Computed values

Calculations on an O vacancy in amorphous Ga-Zn oxide (Ga:Zn = 1:5) (mean over samples) with DD-PBE0 + transition-state theory with r²SCAN prefactors (remark: a learned potential made the glass; not checked against measurements) yield a log10(D [cm²/s]) (q = +2, T = 100 °C) of -22.6.

With HSE06 (relaxed in HSE06) + transition-state theory with r²SCAN prefactors, we obtain for V_O in a-InGaZnO4 (cooling rate 270 K/ps) (168-atom sample no. 8) (remark: a learned potential made the glass; not checked against measurements; corrected for the glass's own relaxation) a log10(D [cm²/s]) (q = +2, T = 100 °C) of -17.0, a log10(D [cm²/s]) (q = +2, T = 200 °C) of -13.8, a log10(D [cm²/s]) (q = +2, T = 300 °C) of -11.8 and a log10(D [cm²/s]) (q = +2, T = 400 °C) of -10.4.